DFT results

* a-InGaZnO4 (low density, 5.53 g/cc), In atom (bonded to 6 O; 2.71 Å from the defect) at interstitial H (charge -1; as a hydroxyl; nearest metals Ga at 2.2 Å, Zn at 2.4 Å, In at 2.7 Å, Ga at 2.8 Å and Zn at 2.9 Å): r²SCAN (remark: such values missed their lab check, which had only other elements; a learned potential made the glass; metals trap two of the electrons, and in HSE06 such forms are almost never as stable as charge +1; includes a lasting rearrangement of the glass) quadrupole coupling C_Q of ¹¹⁵In -203 MHz, field-gradient asymmetry η 0.67